Simulation summary

near-interfacial O_i defect in a SiO2/Si3N4 stack (site in a-Si3N4 at 1.5 Å from interface no. 2, coordinated by 3 Si in the +2 state and by 2 Si in the -2 state) was studied in r2SCAN (remark: one site in one model; one charge is only metastable; the glass itself may hold the carrier; includes a wider rearrangement of the stack; the defect moves or rebonds away from this site; the same calculation in HSE06 missed its lab check), where its +2/+1 trap level above the valence band edge of amorphous Si3N4 equals -0.65 eV and its +1/0 trap level above the valence band edge of amorphous Si3N4 equals -0.33 eV.
the bimolecular gas-phase exchange WOF4 + SiH2I2 → WOF3I + SiH2FI was studied in transition-state theory with Eckart tunneling on CCSD(T)//ωB97X-D3(BJ) (remark: not checked against measurements; its basis overbinds saddles with such heavy atoms, so the barrier is probably too low), where its log10(k_∞/cm³ molecule⁻¹ s⁻¹) at 100 °C equals -22.0, its log10(k_∞/cm³ molecule⁻¹ s⁻¹) at 200 °C equals -20.5, its log10(k_∞/cm³ molecule⁻¹ s⁻¹) at 300 °C equals -19.5 and its log10(k_∞/cm³ molecule⁻¹ s⁻¹) at 400 °C equals -18.8.
the transition state for diffusion of O into the Ru/Si-terminated CsCl-type RuSi(110) surface (weakest-bound O_ads of 7 per cell (9.6 atoms nm⁻²), between its minimum-energy sites on the surface and in the first 2.15 Å below, coadsorbates staying on the surface) was studied in rev-vdW-DF2 (remark: the layer reconstructs the surface, and other reconstructions may be lower; a whole plane shifted sideways, so it may depend on the slab's size; the saddle leads to a state with another adatom moved), where its max. host atom displacement (combined effect of all O in the cell) equals 1.73 Å and its O-induced host strain energy (supercell total for all O atoms) equals 6.22 eV.
Within rev-vdW-DF2, the reaction Si2H6* → 2 SiH3* on Ni-terminated δ-Ni2Si(100) (axes b < a < c) precovered with 5.7 CO per nm² (1.05 nm² cell) (remark: this method missed its lab check on clean surfaces' barriers; an adsorbate has partly split; it may split as it lands; the layer rearranges into a higher form than its reference, and a lower one may exist) is found to have an intrinsic activation energy of the surface step, from the adsorbed reactant of 0.32 eV.
Within r2SCAN, Sc on the Y site (Sc_Y) in YAG (Al5Y3O12) (Ia-3d) is found to have a r_min(Sc–O), charge state q = +1 of 2.15 Å, an off-centre displacement of the Sc atom at charge +1 of 0.32 Å, a r_min(Sc–O), charge state q = -1 of 2.29 Å and an off-centre displacement of the Sc atom at charge -1 of 0.01 Å.
Ti on the Hf site adjacent to an interstitial H atom (Ti_Hf–H_i) in o-HfO2 (Pca2_1) (charge -3, spin 1, about C1 symmetry, nucleus: O with 3 Hf at 2.11 to 2.18 Å and 1 Ti at 2.18 Å, 2.18 Å from the atom with the most spin) was studied in HSE06 (remark: the electron may be partly the host's own), where its oxygen-17 hyperfine interaction tensor eigenvalue closest to zero equals 1.48 MHz, its principal component of A(¹⁷O) with the second-largest magnitude equals 2.20 MHz, its largest-magnitude principal value of the ¹⁷O hyperfine tensor equals 3.39 MHz and its core-polarisation term of the isotropic ¹⁷O HFCC equals 0.26 MHz.
Within r2SCAN, N on the O site adjacent to an O vacancy (N_O–V_O) in rhombohedral AlLaO3 (q = +1) (remark: such values missed their lab check, which had only other elements) is found to have an initial-state La 3d BE shift vs. pristine bulk (one atom, 3.6 Å from defect center) of 0.06 eV.
Within HSE06, V_O near the a-HfO2/a-Al2O3 interface (0.9 Å into the a-Al2O3 from interface 1) (remark: one site in one model; a lower structure may be missing; this method missed its lab check) is found to have a +2/0 trap level above the valence band edge of amorphous HfO2 of 3.66 eV.
An In atom (with a share of the trapped electrons; neighbours O at 2.12, 2.12, 2.17 and 2.45 Å; nearest metal In at 2.90 Å; 1.69 Å from the defect) at an O vacancy with one H 2.8 Å away (charge -1; as H on metal; the missing O was bonded to 4 In; the metals nearest to the vacant site are In at 1.7 Å, In at 2.0 Å, In at 2.2 Å, In at 2.4 Å and Ga at 3.4 Å) in amorphous In-Ga-Zn-O (In:Ga:Zn = 3:2:1) was studied in r2SCAN (remark: not checked against measurements; a learned potential made the glass; it may ionize in a larger cell; metals trap two of the electrons, and in HSE06 such forms are almost never as stable as charge +1; without the cell's charged background, about 0.2 eV higher per unit of positive charge; with the core hole its sign may differ), where its initial-state chemical shift of the In 1s binding energy from its mean in the defect-free film equals 0.01 eV and its initial-state In 1s core-level binding energy shift relative to the same atom in the defect-free structure equals 0.14 eV.
Al on La's site next to a vacancy of O in hexagonal La2O3 (P-3m1) (charge -1, spin 1/2, on the O site with 4 La at a mean 2.39 Å, about Cs symmetry, nucleus: La with 7 O at 2.36 to 2.77 Å, 4.01 Å from the atom with the most spin, mean of 2 alike) was studied in DD-PBE0 on HSE06 geometries (remark: hardly checked against measurements for such a metal; the orbital term is left out, and may be large; the isotropic part lacks core polarization), where its A_iso(¹³⁹La) equals 7.74 MHz and its axial component T of the ¹³⁹La A-tensor (A∥ = a_iso + 2T) equals 0.25 MHz.
Within G0W0 from r2SCAN + r2SCAN+rVV10 relaxation energies, Hf on the Cd site (Hf_Cd) in CdMg3Te4 (P-43m) (ordered alloy) (remark: spin-orbit coupling matters here, and is left out; less sure for a partly filled d or f shell; the host's gap may be too narrow; not converged with the cell's size; not checked against measurements) is found to have a double donor level (1+/2+) above E_v of 1.88 eV.
O migration by the interstitial mechanism in Ta4N5 (I4/m) (at the highest saddle for diffusion in three dimensions, O next to 3 Ta and 4 N, host N displaced off the lattice sites) was studied in r2SCAN, where its nearest O–Ta separation equals 1.90 Å, its nearest O–N separation equals 2.22 Å, its distance from O to the nearest ideal N lattice site (vacant) equals 1.36 Å and its O jump distance equals 1.95 Å.
the bimolecular gas-phase exchange ReF6 + Al(CH3)2Cl → ReClF5 + Al(CH3)2F was studied in r2SCAN-D4//ωB97X-D3(BJ) (remark: not checked against measurements; strong spin-orbit coupling is left out), where its enthalpy of TS 2 of 2 at 298 K relative to the separated reactants, doublet surface equals -22.6 kJ/mol.
interstitial fluorine near the interface between Si4O5N2 and Si(001) (0.6 Å into amorphous Si4O5N2 from interface 2, bonded to 1 Si at charge +1 and to 1 Si at charge -1, E_F at the Si VBM, F2 molecule reference) was studied in r2SCAN (remark: one site in one model; includes a wider rearrangement of the stack; not checked against measurements), where its ΔE_f, charge state +1 equals -4.00 eV.
Within LAK ΔSCF on r2SCAN geometries, a Zn atom (with a share of the trapped electrons; neighbours O at 2.00, 2.09 and 2.14 Å; nearest metal Zn at 2.47 Å; 1.85 Å from the defect) at an O vacancy holding one H (charge -1; as H on metal; the missing O was bonded to 1 In and 3 Zn; nearest metals Zn at 1.5 Å, Zn at 1.9 Å, In at 2.2 Å, Zn at 2.7 Å and Zn at 2.9 Å) in amorphous indium zinc oxide with an atomic In:Zn ratio of 1:3 (remark: not checked against measurements; a learned potential made the glass; it may ionize in a larger cell; metals trap two of the electrons, and in HSE06 such forms are almost never as stable as charge +1; without the cell's charged background, about 0.2 eV higher per unit of positive charge) is found to have a Zn 2p BE shift vs. mean Zn BE of the defect-free film of 0.12 eV.
Within B2GP-PLYP-D3(BJ)//ωB97X-D3(BJ), the gas-phase dissociative ionization e⁻ + Zr(OMe)4(OMe2) → Zr(OMe)4⁺ + Me2O + 2 e⁻ (remark: not checked against measurements) is found to have a 0 K thermochemical limit for the reaction of 9.51 eV.
An O atom (bonded to 3 In and 1 Zn; 2.94 Å from the defect) at an O vacancy with one H 2.3 Å away (charge -1; as H on metal; the missing O was bonded to 1 In and 2 Zn; the metals nearest to the vacant site are Zn at 1.5 Å, Zn at 1.6 Å, In at 1.8 Å, In at 3.0 Å and In at 3.7 Å) in amorphous indium zinc oxide with an atomic In:Zn ratio of 5:1 was studied in r2SCAN (remark: not checked against measurements; a learned potential made the glass; it may ionize in a larger cell; metals trap two of the electrons, and in HSE06 such forms are almost never as stable as charge +1; without the cell's charged background, about 0.2 eV higher per unit of positive charge; with the core hole its sign may differ), where its initial-state chemical shift of the O 1s binding energy from its mean in the defect-free film equals 0.09 eV and its initial-state O 1s core-level binding energy shift relative to the same atom in the defect-free structure equals -0.07 eV.
Hf on the In site adjacent to a Ga vacancy (Hf_In–V_Ga) in ZnGaInO4 (P2/m) (ordered cation arrangement, at the In site with 6 O nearest neighbours, mean distance 2.19 Å, net magnetization 2 μB in charge state 0 and 1 μB in charge state -1) was studied in r2SCAN (remark: one charge is never the lowest (negative U); such barriers missed their lab check, and real ones can be far lower), where its electron capture barrier from Marcus theory (initial charge state 0) equals 0.58 eV, its classical activation energy for hole capture at charge -1, from the CC diagram equals 0.00 eV and its nonradiative hole capture barrier in the Marcus approximation, charge state -1 before capture equals 0.00 eV.
Within r2SCAN ΔSCF on r2SCAN+rVV10 geometries, a C atom (in C6H14NSi; bonded to 3 H and C; one of 4 alike) of reacted SiH3(NiPr2) (split into C6H14NSi (on Pd) and 3 × H (on Pd)) on adsorbate-free Pd(111) (surface coverage 0.95 nm⁻²) (remark: its lab check passed, but had no case like this; other products may be lower; the hole is probably overscreened in this small cell) is found to have a C 1s BE (vs. E_F, one-point calibration to experiment) of 284.52 eV.
An O atom (bonded to 2 Ga and 1 Zn; 3.37 Å from the defect) at an O vacancy holding two H (charge +2; as one H on metal and a hydroxyl; the missing O was bonded to 2 Ga and 1 Zn; nearest metals Ga at 1.9 Å, Ga at 1.9 Å, Ga at 2.9 Å, Zn at 3.0 Å and Zn at 3.3 Å) in amorphous gallium zinc oxide with an atomic Ga:Zn ratio of 1:2 was studied in LAK on r2SCAN geometries (remark: such values missed their lab check; a learned potential made the glass), where its C_Q(¹⁷O) equals 4.55 MHz.
Within ωB97M-V/SMD//B3LYP-D4, acid hydrolysis of the Al–N bond in the AlN cluster model AlF2(H2O)-NHAl(OH)2(H2O) by aqueous H3O⁺ (hydrolysis in 1 M etchant with 3 extra explicit solvent waters) (remark: this method missed its lab check; the change with temperature is unreliable; the metal has fewer neighbors than in many solids, so may react far more easily than its film; the metal may hold too few waters; ωB97M-V's barriers on metals are below measured ones; forms with a further bridge, which can be much lower, were left out) is found to have a Gibbs free energy barrier at 80 °C (largest rise from the reactants or any preceding minimum) of 61.9 kJ/mol, a log10 of the reaction rate per bond in 1/s from the Eyring equation at 80 °C with 1 M etchant of 3.7, a Gibbs free energy barrier at 160 °C (largest rise from the reactants or any preceding minimum) of 61.0 kJ/mol and a log10 of the reaction rate per bond in 1/s from the Eyring equation at 160 °C with 1 M etchant of 5.6.
Within rev-vdW-DF2, the band of the symmetric Ru-O stretch of O bonded to two Ru (one mode per cell) at the reacting site after the step RuO4 → RuO3* + O* on bare Ru(0001) (1.0 nm² cell) (remark: such values missed their lab check in r2SCAN+rVV10; the product may have lower forms) is found to have a harmonic frequency of 606 cm-1.
Within PBEsol, an uncharged 180° domain wall in an NbOI2-type monolayer of NbOCl2 (at +4% strain along the metal-oxygen chain axis with the other axis held, started between two pairs of chains, two walls per 2 cells) (remark: not checked against measurements; the wall may be at a saddle, and functionals differ widely) is found to have a domain-wall energy per unit length (negative when stripes are favoured) of 0.92 meV/Å and a maximum polar displacement within a domain as a fraction of the single-domain value of 1.
O interstitial defect in the vicinity of the orthorhombic Hf0.5Zr0.5O2(100)/a-SiO2 interface (1.6 Å into the orthorhombic Hf0.5Zr0.5O2 from interface 2, bonded to 2 Hf + 1 O + 1 Zr at charge +2, bonded to 1 Hf + 2 Zr at charge -2) was studied in HSE06 (remark: one site in one model), where its net spin moment of the cell at charge +1 equals 1 μ_B, its d_min of the O atom (bond to O, q = +1) equals 1.310 Å, its IAO charge on the oxygen atom (q = +1) equals -0.12 e and its largest Hirshfeld atomic magnetic moment, on O, in charge state +1 equals 0.58 μ_B.
Within r2SCAN+rVV10, the reaction O-H* + WF6 → O-WF5* + HF (first ligand exchange) on hydroxylated beta-Ga2O3 (010) surface with 5.8 terminal and 5.8 bridging OH groups per square nanometre (cell cross-section 1.37 nm² parallel to the surface) (remark: a more strongly bound state lies off this path) is found to have a ΔE_ZPE of the intrinsic activation barrier (adsorbed state → TS) of -0.09 eV and a zero-point vibrational contribution to ΔE_ads in the pre-reaction state of 0.04 eV.
Within DD-r2SCAN, B on the Al site adjacent to Y on the Al site (B_Al–Y_Al) in AlN (most stable configuration of each charge state) (remark: not checked against measurements) is found to have a minimum eigenvalue of the elastic dipole tensor P(q = +1), electron chemical potential at the VBM (positive for a defect that expands the host) of 4.1 eV, an intermediate principal double-force moment of the defect (elastic dipole, positive = expansive), charge +1, Fermi level at the top of the valence band of 12.0 eV and a highest principal component of the elastic dipole tensor, P_max (charge state +1, Fermi level at the valence band maximum, positive for expansion of the host) of 18.5 eV.
diffusion of the interstitial O in bulk IrAl was studied in RPBE (remark: the same calculation in r2SCAN missed its lab check), where its migration barrier E_m equals 0.25 eV.
SiH2I2 adsorbed on a Co/Si-terminated CoSi(100) slab already carrying 0.6 iPr-dad per nm² (1.56 nm² cell, iPr-dad: 1,4-diisopropyl-1,4-diazabutadiene) was studied in rev-vdW-DF2 (remark: this method missed its lab check on clean surfaces; an adsorbed state may be short-lived; it may split as it lands), where its binding energy to the surface (negative if bound) equals -2.60 eV.
titanium diffusion along the Σ=13 (431)[-111] symmetric tilt boundary of body-centred cubic Mo was studied in PBEsol (remark: the same calculation in r2SCAN missed its lab check), where its energy difference between substitutional Ti and the most stable state of Ti there equals 0.00 eV, its energy of the Ti_Mo–v_Mo pair above the most favourable Ti configuration there equals 1.64 eV and its relative stability of the Ti interstitial/interstitialcy (energy above the lowest-energy Ti state there) equals 2.19 eV.
Within DD-PBE0 on HSE06 geometries, Ga on Hf's site next to Y on Hf's site in HfZrO4 (Pc) (polar orthorhombic phase, Hf and Zr in alternate (001) planes, charge -1, spin 1/2, about C1 symmetry, nucleus: Zr with 7 O at 2.02 to 2.27 Å, 2.27 Å from the atom with the most spin) (remark: a lower, rearranged state exists; the isotropic part lacks core polarization) is found to have a ⁹¹Zr anisotropic hyperfine coupling constant b (A∥ = a + 2b) of 0.24 MHz.
Al on the Zn site (Al_Zn) in Zn3MgSe4 (P-43m) (ordered alloy) was studied in HSE06 + a hydrogenic model with r2SCAN's band mass (remark: the host's gap may be too narrow; this method missed its lab check), where its donor level (0/1+) above E_v equals 2.61 eV and its donor level (0/1+) below E_c equals 0.03 eV.
the bimolecular gas-phase exchange PtHCl(CO)2 + SiH4 → PtH2(CO)2 + SiH3Cl was studied in transition-state theory with Eckart tunneling on ωB97M-V//ωB97X-D3(BJ) (remark: not checked against measurements), where its log10(k_∞/cm³ molecule⁻¹ s⁻¹) at 100 °C equals -22.9, its log10(k_∞/cm³ molecule⁻¹ s⁻¹) at 200 °C equals -21.0, its log10(k_∞/cm³ molecule⁻¹ s⁻¹) at 300 °C equals -19.6 and its log10(k_∞/cm³ molecule⁻¹ s⁻¹) at 400 °C equals -18.7.